{"compound": "solid Ga2(C2H6NO)2(Et)4 (C2H6NO has SMILES NCC[O-])", "system": "hypothetical P21/c molecular crystal with 2 formula units in the primitive cell, packing taken from the Al analog", "method": "rev-vdW-DF2", "density [g cm⁻³]": 1.461, "unit cell dimension along the unique axis [Å]": 9.970, "lowest zone-centre optical phonon wavenumber [1/cm]": 32}
{"compound": "solid Ti(C15H21N3Si)(NMe2)2 (C15H21N3Si has SMILES Cc1c(C)c(C)[c-]([Si](C)(C)[N-]c2ncccn2)c1C)", "system": "molecular crystal, SG P21/c, 8 f.u./primitive cell", "method": "rev-vdW-DF2", "density [g cm⁻³]": 1.292, "unit cell dimension along the unique axis [Å]": 12.814}
{"compound": "cubic Ni3Al intermetallic", "space_group": "Pm-3m", "system": "random vacancies on the Ni sublattice, defect site fraction 12.0/100 overall, 16% on Ni sites, spin-polarized with FM initial guess", "method": "DFT-PBEsol", "remark": "a cell changed shape, which a film might not allow", "density [g cm⁻³]": 6.94, "(V − V_perfect)/V_perfect at equal number of lattice sites (uncertainty ≥ 0.5 pp) [%]": -3.7}